Computed values

formula, space group, system, theory, remark, average Fermi velocity [×10⁵ m/s]
LiBaGe₂, "Pnma, no. 62", r2SCAN-optimized geometry with lattice parameters b < a < c, HSE06, -, 7.39
B2 CaCd, Pm-3m, r2SCAN structure, LAK, -, 9.32
L1₁-ordered PtCu, -, r2SCAN-relaxed structure, r2SCAN, -, 8.67
Hg₂Cd, "I4/mmm, no. 139", r2SCAN-relaxed structure, HSE06, the lattice has imaginary phonons at 295 K in one or more functionals, 15.4
η-Nb₃Ni₂Si, -, r2SCAN-relaxed structure, HSE06, -, 1.76
CsCl-type LuCd, Pm-3m, r2SCAN structure, r2SCAN + spin-orbit coupling, -, 6.39
Lu₃Ru, "Pnma, no. 62", "r2SCAN cell and atomic positions, with b > a > c", LAK, -, 2.83
RhGe (rhodium germanide), "Pnma, no. 62", r2SCAN-optimized geometry with lattice parameters b < a < c, r2SCAN, -, 4.81